Relaxed structures from a DFT study of these cases:
- a 2-atom Au cluster on TiN(111), with a full layer of F in the places of the next N
- a single Au adatom on TiN(111), with a full layer of F in the places of the next N
- a 3-atom Au cluster on TiN(111), with a full layer of F in the places of the next N
- a 4-atom Au cluster on TiN(111), with a full layer of F in the places of the next N
- a 5-atom Au cluster on TiN(111), with a full layer of F in the places of the next N
- a 6-atom Au cluster on TiN(111), with a full layer of F in the places of the next N

They can include metastable forms and reference structures, such as a clean host or a free molecule. Learned potentials proposed many of the starting structures, and made any amorphous part.

A slab (Au2F12N36O12Ti48), relaxed in r2SCAN+rVV10 with the first 48 atoms held:
110
Lattice="10.3475 0 0 -5.1737 8.9612 0 0 0 27.9" pbc="T T F"
O 1.725 0 2
O 6.898 0 2
O -0.862 1.494 2
O 4.311 1.494 2
O 1.725 2.987 2
O 6.898 2.987 2
O -0.862 4.481 2
O 4.311 4.481 2
O -3.449 5.974 2
O 1.725 5.974 2
O -0.862 7.468 2
O 4.311 7.468 2
Ti 3.449 0 2.95
Ti 8.623 0 2.95
Ti 0.862 1.494 2.95
Ti 6.036 1.494 2.95
Ti -1.725 2.987 2.95
Ti 3.449 2.987 2.95
Ti 0.862 4.481 2.95
Ti 6.036 4.481 2.95
Ti -1.725 5.974 2.95
Ti 3.449 5.974 2.95
Ti -4.312 7.468 2.95
Ti 0.862 7.468 2.95
N 0 0 4.17
N 5.174 0 4.17
N 2.587 1.494 4.17
N 7.761 1.494 4.17
N 0 2.987 4.17
N 5.174 2.987 4.17
N -2.587 4.481 4.17
N 2.587 4.481 4.17
N 0 5.974 4.17
N 5.174 5.974 4.17
N -2.587 7.468 4.17
N 2.587 7.468 4.17
Ti 1.725 0 5.389
Ti 6.898 0 5.389
Ti -0.862 1.494 5.389
Ti 4.311 1.494 5.389
Ti 1.725 2.987 5.389
Ti 6.898 2.987 5.389
Ti -0.862 4.481 5.389
Ti 4.311 4.481 5.389
Ti -3.449 5.974 5.389
Ti 1.725 5.974 5.389
Ti -0.862 7.468 5.389
Ti 4.311 7.468 5.389
N 3.45 0 6.624
N 8.623 0 6.623
N 0.863 1.494 6.624
N 6.037 1.494 6.625
N -1.725 2.989 6.624
N 3.449 2.988 6.623
N 0.862 4.482 6.625
N 6.037 4.481 6.624
N -1.724 5.975 6.624
N 3.449 5.975 6.624
N -4.311 7.468 6.625
N 0.863 7.468 6.625
Ti -0.002 0.002 7.872
Ti 5.174 0 7.873
Ti 2.588 1.495 7.871
Ti 7.763 1.493 7.871
Ti 0 2.988 7.873
Ti 5.172 2.988 7.872
Ti -2.585 4.483 7.875
Ti 2.588 4.481 7.873
Ti -0.002 5.976 7.875
Ti 5.173 5.974 7.872
Ti -2.585 7.467 7.874
Ti 2.588 7.469 7.873
N 1.726 -0.001 9.083
N 6.901 0.002 9.081
N -0.861 1.492 9.077
N 4.311 1.496 9.08
N 1.726 2.987 9.082
N 6.9 2.989 9.085
N -0.865 4.483 9.085
N 4.307 4.481 9.076
N -3.447 5.974 9.085
N 1.725 5.975 9.086
N -0.863 7.468 9.081
N 4.309 7.469 9.08
Ti 3.456 0.002 10.168
Ti 8.625 0.003 10.169
Ti 0.861 1.494 10.166
Ti 6.035 1.493 10.169
Ti -1.718 2.981 10.17
Ti 3.45 2.989 10.169
Ti 0.86 4.479 10.17
Ti 6.024 4.483 10.166
Ti -1.721 5.977 10.178
Ti 3.455 5.973 10.17
Ti 0.86 7.473 10.168
Ti 6.031 7.465 10.165
F 0.004 0 11.423
F 5.174 0.004 11.424
F 2.585 1.494 11.418
F 7.761 1.493 11.42
F 0.013 2.977 11.433
F 5.173 2.987 11.419
F 2.586 4.481 11.421
F 7.742 4.464 11.39
F 0.017 5.983 11.411
F 5.178 5.98 11.43
F -2.602 7.489 11.421
F 2.589 7.469 11.415
Au -0.708 4.222 14.088
Au -2.313 6.112 14.139

A slab (Au2F12N36O12Ti48), relaxed in r2SCAN+rVV10 with the first 48 atoms held:
110
Lattice="10.3475 0 0 -5.1737 8.9612 0 0 0 27.9" pbc="T T F"
O 1.725 0 2
O 6.898 0 2
O -0.862 1.494 2
O 4.311 1.494 2
O 1.725 2.987 2
O 6.898 2.987 2
O -0.862 4.481 2
O 4.311 4.481 2
O -3.449 5.974 2
O 1.725 5.974 2
O -0.862 7.468 2
O 4.311 7.468 2
Ti 3.449 0 2.95
Ti 8.623 0 2.95
Ti 0.862 1.494 2.95
Ti 6.036 1.494 2.95
Ti -1.725 2.987 2.95
Ti 3.449 2.987 2.95
Ti 0.862 4.481 2.95
Ti 6.036 4.481 2.95
Ti -1.725 5.974 2.95
Ti 3.449 5.974 2.95
Ti -4.312 7.468 2.95
Ti 0.862 7.468 2.95
N 0 0 4.17
N 5.174 0 4.17
N 2.587 1.494 4.17
N 7.761 1.494 4.17
N 0 2.987 4.17
N 5.174 2.987 4.17
N -2.587 4.481 4.17
N 2.587 4.481 4.17
N 0 5.974 4.17
N 5.174 5.974 4.17
N -2.587 7.468 4.17
N 2.587 7.468 4.17
Ti 1.725 0 5.389
Ti 6.898 0 5.389
Ti -0.862 1.494 5.389
Ti 4.311 1.494 5.389
Ti 1.725 2.987 5.389
Ti 6.898 2.987 5.389
Ti -0.862 4.481 5.389
Ti 4.311 4.481 5.389
Ti -3.449 5.974 5.389
Ti 1.725 5.974 5.389
Ti -0.862 7.468 5.389
Ti 4.311 7.468 5.389
N 3.449 0.001 6.632
N 8.626 0.001 6.624
N 0.862 1.492 6.623
N 6.035 1.497 6.624
N -1.725 2.987 6.632
N 3.452 2.987 6.624
N 0.861 4.484 6.624
N 6.035 4.479 6.623
N -1.721 5.974 6.624
N 3.45 5.975 6.632
N -4.313 7.47 6.624
N 0.861 7.465 6.624
Ti 0.001 0.002 7.871
Ti 2.581 1.503 7.874
Ti 7.756 1.485 7.874
Ti 0.01 2.987 7.873
Ti 5.175 2.989 7.871
Ti -2.592 4.489 7.873
Ti 2.582 4.473 7.872
Ti 0.001 5.977 7.873
Ti 5.184 5.973 7.874
Ti -2.591 7.459 7.872
Ti 2.581 7.476 7.873
Ti 0.01 8.96 7.873
N 6.902 0.005 9.037
N 1.728 2.982 9.038
N 6.892 5.974 9.037
N 1.715 0.001 9.095
N -0.857 1.485 9.094
N 4.316 1.503 9.098
N 6.889 2.988 9.095
N -0.856 4.492 9.104
N 4.317 4.473 9.094
N 1.712 5.975 9.1
N -0.855 7.457 9.1
N 4.317 7.477 9.098
Ti 8.578 0.003 10.177
Ti 0.882 1.532 10.176
Ti 6.061 1.456 10.177
Ti 3.404 2.993 10.177
Ti 8.622 2.984 10.171
Ti 0.899 4.425 10.17
Ti 6.058 4.519 10.176
Ti -1.791 5.979 10.17
Ti 3.448 5.971 10.171
Ti -4.285 7.431 10.177
Ti 0.894 7.525 10.169
Ti -1.726 8.958 10.171
F 0 0 11.368
F 2.596 1.481 11.432
F 7.769 1.508 11.438
F -0.014 2.99 11.437
F 5.174 2.988 11.368
F -2.577 4.47 11.435
F 2.593 4.496 11.442
F 0.001 5.977 11.387
F 5.158 5.976 11.433
F -2.577 7.481 11.442
F 2.593 7.455 11.436
F -0.014 8.96 11.437
Au -0.057 5.863 13.709
Au -0.125 5.728 16.166

A slab (Au2F12N36O12Ti48), relaxed in r2SCAN+rVV10 with the first 48 atoms held:
110
Lattice="10.3475 0 0 -5.1737 8.9612 0 0 0 27.9" pbc="T T F"
O 1.725 0 2
O 6.898 0 2
O -0.862 1.494 2
O 4.311 1.494 2
O 1.725 2.987 2
O 6.898 2.987 2
O -0.862 4.481 2
O 4.311 4.481 2
O -3.449 5.974 2
O 1.725 5.974 2
O -0.862 7.468 2
O 4.311 7.468 2
Ti 3.449 0 2.95
Ti 8.623 0 2.95
Ti 0.862 1.494 2.95
Ti 6.036 1.494 2.95
Ti -1.725 2.987 2.95
Ti 3.449 2.987 2.95
Ti 0.862 4.481 2.95
Ti 6.036 4.481 2.95
Ti -1.725 5.974 2.95
Ti 3.449 5.974 2.95
Ti -4.312 7.468 2.95
Ti 0.862 7.468 2.95
N 0 0 4.17
N 5.174 0 4.17
N 2.587 1.494 4.17
N 7.761 1.494 4.17
N 0 2.987 4.17
N 5.174 2.987 4.17
N -2.587 4.481 4.17
N 2.587 4.481 4.17
N 0 5.974 4.17
N 5.174 5.974 4.17
N -2.587 7.468 4.17
N 2.587 7.468 4.17
Ti 1.725 0 5.389
Ti 6.898 0 5.389
Ti -0.862 1.494 5.389
Ti 4.311 1.494 5.389
Ti 1.725 2.987 5.389
Ti 6.898 2.987 5.389
Ti -0.862 4.481 5.389
Ti 4.311 4.481 5.389
Ti -3.449 5.974 5.389
Ti 1.725 5.974 5.389
Ti -0.862 7.468 5.389
Ti 4.311 7.468 5.389
N 8.622 0.003 6.624
N 0.862 1.494 6.632
N 6.039 1.494 6.624
N 3.448 2.99 6.624
N 8.622 2.985 6.623
N 0.865 4.481 6.624
N 6.036 4.481 6.632
N -1.726 5.978 6.624
N 3.448 5.972 6.623
N -4.308 7.468 6.624
N 0.863 7.468 6.632
N -1.726 8.959 6.624
Ti 5.167 0.008 7.873
Ti 2.597 1.492 7.873
Ti 7.762 1.496 7.871
Ti -0.006 2.996 7.874
Ti 5.169 2.979 7.873
Ti -2.577 4.48 7.873
Ti 2.588 4.483 7.871
Ti -0.005 5.967 7.873
Ti 5.169 5.983 7.874
Ti -2.586 7.47 7.873
Ti 2.597 7.467 7.874
Ti 5.17 8.953 7.873
N 4.315 1.499 9.038
N -0.859 4.475 9.038
N 4.306 7.467 9.039
N 6.903 0.009 9.097
N 9.476 1.494 9.094
N 1.729 2.996 9.097
N 6.904 2.979 9.094
N 4.302 4.481 9.094
N -3.443 5.985 9.103
N 1.73 5.966 9.094
N -0.874 7.469 9.099
N -3.442 8.951 9.1
Ti 3.482 0.055 10.169
Ti 0.861 1.491 10.171
Ti 5.992 1.497 10.177
Ti -1.704 3.025 10.176
Ti 3.474 2.951 10.177
Ti 0.818 4.485 10.177
Ti 6.035 4.478 10.171
Ti -1.689 5.92 10.17
Ti 3.47 6.011 10.176
Ti 0.86 7.465 10.171
Ti 5.971 7.472 10.171
Ti 3.475 8.925 10.177
F 0.008 0.014 11.44
F 2.574 1.492 11.436
F 7.761 1.494 11.368
F 0.009 2.975 11.432
F 5.182 3.001 11.438
F 2.587 4.481 11.369
F 7.747 4.484 11.436
F 0.005 5.989 11.441
F 5.181 5.962 11.434
F -2.581 7.47 11.389
F 2.571 7.469 11.433
F 0.006 8.949 11.436
Au -2.866 7.355 13.698
Au -3.21 7.219 16.131

A slab (Au2F12N36O12Ti48), relaxed in RPBE with the first 48 atoms held:
110
Lattice="10.3475 0 0 -5.1737 8.9612 0 0 0 27.9" pbc="T T F"
O 1.725 0 2
O 6.898 0 2
O -0.862 1.494 2
O 4.311 1.494 2
O 1.725 2.987 2
O 6.898 2.987 2
O -0.862 4.481 2
O 4.311 4.481 2
O -3.449 5.974 2
O 1.725 5.974 2
O -0.862 7.468 2
O 4.311 7.468 2
Ti 3.449 0 2.95
Ti 8.623 0 2.95
Ti 0.862 1.494 2.95
Ti 6.036 1.494 2.95
Ti -1.725 2.987 2.95
Ti 3.449 2.987 2.95
Ti 0.862 4.481 2.95
Ti 6.036 4.481 2.95
Ti -1.725 5.974 2.95
Ti 3.449 5.974 2.95
Ti -4.312 7.468 2.95
Ti 0.862 7.468 2.95
N 0 0 4.17
N 5.174 0 4.17
N 2.587 1.494 4.17
N 7.761 1.494 4.17
N 0 2.987 4.17
N 5.174 2.987 4.17
N -2.587 4.481 4.17
N 2.587 4.481 4.17
N 0 5.974 4.17
N 5.174 5.974 4.17
N -2.587 7.468 4.17
N 2.587 7.468 4.17
Ti 1.725 0 5.389
Ti 6.898 0 5.389
Ti -0.862 1.494 5.389
Ti 4.311 1.494 5.389
Ti 1.725 2.987 5.389
Ti 6.898 2.987 5.389
Ti -0.862 4.481 5.389
Ti 4.311 4.481 5.389
Ti -3.449 5.974 5.389
Ti 1.725 5.974 5.389
Ti -0.862 7.468 5.389
Ti 4.311 7.468 5.389
N 3.449 0.001 6.659
N 8.623 0 6.659
N 0.862 1.494 6.659
N 6.036 1.494 6.66
N -1.724 2.988 6.66
N 3.449 2.988 6.66
N 0.862 4.481 6.66
N 6.036 4.481 6.659
N -1.724 5.974 6.659
N 3.449 5.975 6.659
N -4.311 7.468 6.66
N 0.863 7.468 6.658
Ti -0.001 0.003 7.924
Ti 2.586 1.495 7.926
Ti 7.762 1.494 7.924
Ti 0.001 2.987 7.926
Ti 5.174 2.99 7.926
Ti -2.588 4.482 7.925
Ti 2.588 4.481 7.924
Ti -0.001 5.976 7.925
Ti 5.173 5.973 7.925
Ti -2.586 7.468 7.925
Ti 2.586 7.469 7.926
Ti 0.001 8.96 7.923
N 1.725 0.001 9.162
N 6.898 0 9.157
N -0.862 1.495 9.156
N 4.311 1.495 9.163
N 1.724 2.988 9.16
N 6.899 2.989 9.161
N -0.862 4.481 9.163
N 4.312 4.482 9.157
N -3.449 5.974 9.159
N 1.724 5.977 9.16
N -0.862 7.469 9.155
N 4.311 7.468 9.163
Ti 8.623 0.006 10.267
Ti 0.859 1.496 10.27
Ti 6.038 1.491 10.268
Ti -1.723 2.983 10.268
Ti 3.447 2.996 10.269
Ti 0.867 4.483 10.271
Ti 6.033 4.483 10.27
Ti -1.724 5.98 10.268
Ti 3.448 5.969 10.271
Ti -4.31 7.467 10.268
Ti 0.858 7.472 10.269
Ti -1.72 8.957 10.268
F 0 0 11.574
F 2.591 1.494 11.572
F 7.757 1.494 11.575
F -0.001 2.988 11.575
F 5.173 2.984 11.577
F -2.587 4.482 11.57
F 2.585 4.484 11.58
F 0 5.981 11.569
F 5.175 5.977 11.575
F -2.586 7.471 11.574
F 2.584 7.473 11.562
F 0.003 8.959 11.576
Au 0.71 7.31 15.436
Au 2.027 5.177 15.835

A slab (Au2F12N36O12Ti48), relaxed in PBEsol with the first 48 atoms held:
110
Lattice="10.3475 0 0 -5.1737 8.9612 0 0 0 27.9" pbc="T T F"
O 1.725 0 2
O 6.898 0 2
O -0.862 1.494 2
O 4.311 1.494 2
O 1.725 2.987 2
O 6.898 2.987 2
O -0.862 4.481 2
O 4.311 4.481 2
O -3.449 5.974 2
O 1.725 5.974 2
O -0.862 7.468 2
O 4.311 7.468 2
Ti 3.449 0 2.95
Ti 8.623 0 2.95
Ti 0.862 1.494 2.95
Ti 6.036 1.494 2.95
Ti -1.725 2.987 2.95
Ti 3.449 2.987 2.95
Ti 0.862 4.481 2.95
Ti 6.036 4.481 2.95
Ti -1.725 5.974 2.95
Ti 3.449 5.974 2.95
Ti -4.312 7.468 2.95
Ti 0.862 7.468 2.95
N 0 0 4.17
N 5.174 0 4.17
N 2.587 1.494 4.17
N 7.761 1.494 4.17
N 0 2.987 4.17
N 5.174 2.987 4.17
N -2.587 4.481 4.17
N 2.587 4.481 4.17
N 0 5.974 4.17
N 5.174 5.974 4.17
N -2.587 7.468 4.17
N 2.587 7.468 4.17
Ti 1.725 0 5.389
Ti 6.898 0 5.389
Ti -0.862 1.494 5.389
Ti 4.311 1.494 5.389
Ti 1.725 2.987 5.389
Ti 6.898 2.987 5.389
Ti -0.862 4.481 5.389
Ti 4.311 4.481 5.389
Ti -3.449 5.974 5.389
Ti 1.725 5.974 5.389
Ti -0.862 7.468 5.389
Ti 4.311 7.468 5.389
N 3.45 0 6.613
N 8.623 0 6.612
N 0.863 1.494 6.612
N 6.036 1.493 6.613
N -1.724 2.987 6.613
N 3.449 2.988 6.612
N 0.862 4.481 6.613
N 6.036 4.48 6.612
N -1.724 5.973 6.612
N 3.449 5.975 6.613
N -4.311 7.468 6.613
N 0.863 7.468 6.613
Ti 0 0.002 7.848
Ti 0.001 2.985 7.85
Ti -2.588 4.481 7.848
Ti 2.587 4.48 7.849
Ti 5.175 5.973 7.849
Ti -2.584 7.466 7.849
Ti 2.588 1.496 7.85
Ti 7.762 1.491 7.851
Ti 5.172 2.987 7.85
Ti -0.001 5.976 7.851
Ti 2.586 7.47 7.852
Ti 0.002 8.96 7.851
N 1.723 0 9.049
N -0.861 1.493 9.049
N 1.726 2.985 9.049
N 4.313 4.479 9.048
N -3.448 5.975 9.047
N 4.312 1.494 9.056
N 6.899 2.989 9.051
N -0.861 4.481 9.052
N 1.725 5.974 9.053
N -0.859 7.467 9.054
N 4.31 7.468 9.053
N 1.724 8.96 9.057
Ti 8.625 0.003 10.128
Ti 0.859 1.497 10.128
Ti 6.044 1.504 10.123
Ti -1.72 2.986 10.126
Ti 3.447 2.992 10.128
Ti 0.866 4.474 10.128
Ti 6.036 4.487 10.126
Ti -1.727 5.975 10.126
Ti 3.453 5.967 10.128
Ti 0.867 7.459 10.128
Ti 6.036 7.464 10.125
Ti -1.736 8.959 10.118
F 5.168 0.005 11.429
F 2.592 1.489 11.374
F 7.758 1.496 11.377
F 0 2.987 11.383
F 5.176 2.991 11.368
F 2.592 4.479 11.382
F 7.76 4.479 11.373
F -0.003 5.963 11.371
F 5.174 5.975 11.383
F -2.587 7.471 11.374
F 2.597 7.466 11.369
F -5.172 8.96 11.375
Au 0.066 8.39 13.694
Au 0.235 7.597 16.018

A slab (Au2F12N36O12Ti48), relaxed in RPBE with the first 48 atoms held:
110
Lattice="10.3475 0 0 -5.1737 8.9612 0 0 0 27.9" pbc="T T F"
O 1.725 0 2
O 6.898 0 2
O -0.862 1.494 2
O 4.311 1.494 2
O 1.725 2.987 2
O 6.898 2.987 2
O -0.862 4.481 2
O 4.311 4.481 2
O -3.449 5.974 2
O 1.725 5.974 2
O -0.862 7.468 2
O 4.311 7.468 2
Ti 3.449 0 2.95
Ti 8.623 0 2.95
Ti 0.862 1.494 2.95
Ti 6.036 1.494 2.95
Ti -1.725 2.987 2.95
Ti 3.449 2.987 2.95
Ti 0.862 4.481 2.95
Ti 6.036 4.481 2.95
Ti -1.725 5.974 2.95
Ti 3.449 5.974 2.95
Ti -4.312 7.468 2.95
Ti 0.862 7.468 2.95
N 0 0 4.17
N 5.174 0 4.17
N 2.587 1.494 4.17
N 7.761 1.494 4.17
N 0 2.987 4.17
N 5.174 2.987 4.17
N -2.587 4.481 4.17
N 2.587 4.481 4.17
N 0 5.974 4.17
N 5.174 5.974 4.17
N -2.587 7.468 4.17
N 2.587 7.468 4.17
Ti 1.725 0 5.389
Ti 6.898 0 5.389
Ti -0.862 1.494 5.389
Ti 4.311 1.494 5.389
Ti 1.725 2.987 5.389
Ti 6.898 2.987 5.389
Ti -0.862 4.481 5.389
Ti 4.311 4.481 5.389
Ti -3.449 5.974 5.389
Ti 1.725 5.974 5.389
Ti -0.862 7.468 5.389
Ti 4.311 7.468 5.389
N 8.621 0.002 6.658
N 0.862 1.494 6.666
N 6.039 1.494 6.658
N 3.448 2.989 6.658
N 8.622 2.985 6.657
N 0.865 4.481 6.658
N 6.036 4.481 6.666
N -1.726 5.977 6.658
N 3.448 5.972 6.657
N -4.308 7.468 6.658
N 0.862 7.468 6.667
N -1.726 8.959 6.658
Ti 5.168 0.008 7.923
Ti 2.597 1.493 7.923
Ti 7.761 1.494 7.925
Ti -0.006 2.997 7.924
Ti 5.168 2.978 7.924
Ti -2.577 4.481 7.923
Ti 2.587 4.481 7.925
Ti -0.005 5.966 7.923
Ti 5.169 5.983 7.923
Ti -2.587 7.468 7.928
Ti 2.598 7.467 7.924
Ti 5.169 8.953 7.923
N 4.311 1.494 9.115
N -0.862 4.48 9.115
N 4.311 7.468 9.115
N 6.903 0.008 9.176
N 9.476 1.494 9.174
N 1.729 2.995 9.176
N 6.903 2.979 9.174
N 4.302 4.481 9.174
N -3.445 5.982 9.179
N 1.73 5.966 9.174
N -0.872 7.468 9.177
N -3.444 8.953 9.177
Ti 3.476 0.046 10.274
Ti 0.861 1.492 10.269
Ti 5.989 1.494 10.275
Ti 3.473 2.947 10.275
Ti -1.702 3.028 10.275
Ti 0.815 4.483 10.275
Ti 6.035 4.478 10.269
Ti -1.697 5.928 10.274
Ti 3.473 6.014 10.275
Ti 0.862 7.466 10.27
Ti 5.982 7.47 10.274
Ti 3.475 8.922 10.275
F 7.761 1.494 11.519
F 2.587 4.481 11.519
F 0.007 0.01 11.594
F 2.575 1.494 11.591
F 0.007 2.976 11.589
F 5.181 2.999 11.592
F 7.749 4.482 11.591
F 0.005 5.985 11.594
F 5.181 5.965 11.591
F -2.588 7.468 11.551
F 2.573 7.468 11.589
F 0.005 8.951 11.591
Au -2.594 7.46 14.425
Au -2.708 7.424 16.951

A slab (Au2F12N36O12Ti48), relaxed in PBEsol with the first 48 atoms held:
110
Lattice="10.3475 0 0 -5.1737 8.9612 0 0 0 27.9" pbc="T T F"
O 1.725 0 2
O 6.898 0 2
O -0.862 1.494 2
O 4.311 1.494 2
O 1.725 2.987 2
O 6.898 2.987 2
O -0.862 4.481 2
O 4.311 4.481 2
O -3.449 5.974 2
O 1.725 5.974 2
O -0.862 7.468 2
O 4.311 7.468 2
Ti 3.449 0 2.95
Ti 8.623 0 2.95
Ti 0.862 1.494 2.95
Ti 6.036 1.494 2.95
Ti -1.725 2.987 2.95
Ti 3.449 2.987 2.95
Ti 0.862 4.481 2.95
Ti 6.036 4.481 2.95
Ti -1.725 5.974 2.95
Ti 3.449 5.974 2.95
Ti -4.312 7.468 2.95
Ti 0.862 7.468 2.95
N 0 0 4.17
N 5.174 0 4.17
N 2.587 1.494 4.17
N 7.761 1.494 4.17
N 0 2.987 4.17
N 5.174 2.987 4.17
N -2.587 4.481 4.17
N 2.587 4.481 4.17
N 0 5.974 4.17
N 5.174 5.974 4.17
N -2.587 7.468 4.17
N 2.587 7.468 4.17
Ti 1.725 0 5.389
Ti 6.898 0 5.389
Ti -0.862 1.494 5.389
Ti 4.311 1.494 5.389
Ti 1.725 2.987 5.389
Ti 6.898 2.987 5.389
Ti -0.862 4.481 5.389
Ti 4.311 4.481 5.389
Ti -3.449 5.974 5.389
Ti 1.725 5.974 5.389
Ti -0.862 7.468 5.389
Ti 4.311 7.468 5.389
N 8.623 0 6.611
N 0.862 1.494 6.612
N 6.036 1.493 6.611
N -1.725 2.987 6.612
N 3.449 2.987 6.611
N 0.862 4.481 6.611
N 6.035 4.48 6.612
N -1.725 5.976 6.612
N 3.449 5.974 6.612
N -4.31 7.468 6.612
N 0.863 7.468 6.612
N -1.725 8.96 6.613
Ti 5.173 0.001 7.848
Ti 2.588 1.493 7.848
Ti 7.76 1.492 7.849
Ti -2.586 4.482 7.848
Ti 2.586 4.479 7.849
Ti -0.002 5.973 7.849
Ti 5.174 5.976 7.848
Ti -5.174 8.959 7.849
Ti -0.001 2.991 7.852
Ti 5.172 2.984 7.852
Ti -2.588 7.467 7.858
Ti 2.59 7.468 7.852
N 6.898 0.001 9.049
N 4.312 1.495 9.043
N 1.725 2.987 9.049
N -0.862 4.48 9.043
N 4.31 7.468 9.043
N 9.485 1.493 9.051
N 6.898 2.986 9.051
N 4.311 4.481 9.051
N -3.448 5.976 9.056
N 1.724 5.973 9.051
N -0.865 7.467 9.059
N -3.448 8.959 9.059
Ti 3.461 0.022 10.122
Ti 0.864 1.495 10.124
Ti 6.032 1.491 10.124
Ti -1.723 2.991 10.124
Ti 3.448 2.983 10.124
Ti 0.859 4.479 10.124
Ti 6.037 4.483 10.124
Ti -1.715 5.952 10.122
Ti 3.452 5.978 10.125
Ti 0.864 7.47 10.123
Ti 6.012 7.465 10.122
Ti 3.449 8.957 10.124
F 5.173 0.003 11.377
F 10.344 0 11.372
F 2.589 1.495 11.377
F 7.76 1.494 11.367
F -0.001 2.986 11.373
F 5.174 2.987 11.369
F -2.585 4.477 11.376
F 2.587 4.481 11.367
F 0.001 5.971 11.373
F 5.169 5.973 11.376
F -2.588 7.467 11.418
F 2.586 7.467 11.373
Au -2.737 7.432 13.765
Au -2.924 7.386 16.221

A slab (Au3F12N36O12Ti48, net moment 0.3 μB), relaxed in r2SCAN+rVV10 with the first 48 atoms held:
111
Lattice="10.3475 0 0 -5.1737 8.9612 0 0 0 27.9" pbc="T T F"
O 1.725 0 2
O 6.898 0 2
O -0.862 1.494 2
O 4.311 1.494 2
O 1.725 2.987 2
O 6.898 2.987 2
O -0.862 4.481 2
O 4.311 4.481 2
O -3.449 5.974 2
O 1.725 5.974 2
O -0.862 7.468 2
O 4.311 7.468 2
Ti 3.449 0 2.95
Ti 8.623 0 2.95
Ti 0.862 1.494 2.95
Ti 6.036 1.494 2.95
Ti -1.725 2.987 2.95
Ti 3.449 2.987 2.95
Ti 0.862 4.481 2.95
Ti 6.036 4.481 2.95
Ti -1.725 5.974 2.95
Ti 3.449 5.974 2.95
Ti -4.312 7.468 2.95
Ti 0.862 7.468 2.95
N 0 0 4.17
N 5.174 0 4.17
N 2.587 1.494 4.17
N 7.761 1.494 4.17
N 0 2.987 4.17
N 5.174 2.987 4.17
N -2.587 4.481 4.17
N 2.587 4.481 4.17
N 0 5.974 4.17
N 5.174 5.974 4.17
N -2.587 7.468 4.17
N 2.587 7.468 4.17
Ti 1.725 0 5.389
Ti 6.898 0 5.389
Ti -0.862 1.494 5.389
Ti 4.311 1.494 5.389
Ti 1.725 2.987 5.389
Ti 6.898 2.987 5.389
Ti -0.862 4.481 5.389
Ti 4.311 4.481 5.389
Ti -3.449 5.974 5.389
Ti 1.725 5.974 5.389
Ti -0.862 7.468 5.389
Ti 4.311 7.468 5.389
N 3.448 0.002 6.623
N 8.624 0.003 6.627
N 0.862 1.496 6.626
N 6.038 1.494 6.623
N -1.722 2.987 6.625
N 3.449 2.986 6.626
N 0.86 4.479 6.623
N 6.036 4.482 6.622
N -1.724 5.974 6.626
N 3.451 5.974 6.622
N -4.312 7.469 6.623
N 0.863 7.469 6.621
Ti 0.007 0.003 7.873
Ti 5.176 0.002 7.864
Ti 2.582 1.492 7.879
Ti 7.759 1.499 7.88
Ti 0.002 2.986 7.88
Ti 5.181 2.988 7.872
Ti 2.583 4.483 7.865
Ti 7.758 4.477 7.869
Ti 0.003 5.976 7.872
Ti 5.175 5.976 7.872
Ti -2.59 7.472 7.873
Ti 2.586 7.464 7.868
N 1.722 0.005 9.082
N 6.895 0.003 9.079
N -0.858 1.498 9.101
N 4.309 1.493 9.08
N 1.715 2.983 9.088
N 6.897 2.986 9.074
N -0.86 4.478 9.086
N 4.317 4.485 9.081
N 1.726 5.98 9.064
N 6.897 5.972 9.079
N -0.857 7.469 9.078
N 4.318 7.463 9.077
Ti 0.869 1.482 10.214
Ti 6.033 1.502 10.177
Ti 3.442 2.996 10.164
Ti 8.601 2.995 10.19
Ti 0.879 4.499 10.168
Ti 6.051 4.47 10.178
Ti -1.728 5.974 10.169
Ti 3.435 5.973 10.168
Ti -4.302 7.474 10.172
Ti 0.872 7.465 10.169
Ti 3.449 8.947 10.167
Ti -1.728 8.954 10.168
F 2.658 1.494 11.392
F 7.751 1.453 11.362
F -0.002 3.045 11.35
F 5.143 2.999 11.388
F -2.584 4.511 11.406
F 2.593 4.483 11.409
F -0.002 5.983 11.398
F 5.17 5.975 11.383
F -2.581 7.466 11.407
F 2.586 7.462 11.406
F 5.148 8.913 11.392
F -0.002 8.953 11.389
Au 1.094 1.583 13.918
Au 8.989 2.2 14.054
Au 6.489 2.599 14.081
